Calculated properties

isolated Cu adatom on Cu(111) with 0.25 ML of Co substituted into the surface layer by transition-state theory on r2SCAN+rVV10 with PBEsol's prefactor (remark: not checked against measurements; the added element's arrangement is assumed; only a scale, as the barrier is under 3 kT) -> single-path hopping rate in the most favorable direction at 25 °C 1.5e+12 s⁻¹, single-path hopping rate in the most favorable direction at 100 °C 1.6e+12 s⁻¹, single-path hopping rate in the most favorable direction at 250 °C 1.7e+12 s⁻¹, single-path hopping rate in the most favorable direction at 400 °C 1.7e+12 s⁻¹
isolated W adatom on Mo(110) whose top layer contains Si at a fraction of 1/4 by transition-state theory on r2SCAN+rVV10 (remark: not checked against measurements; the added element's arrangement is assumed) -> single-path hopping rate in the most favorable direction at 25 °C 7.2e-07 s⁻¹, single-path hopping rate in the most favorable direction at 100 °C 0.0040 s⁻¹, single-path hopping rate in the most favorable direction at 250 °C 75 s⁻¹, single-path hopping rate in the most favorable direction at 400 °C 17000 s⁻¹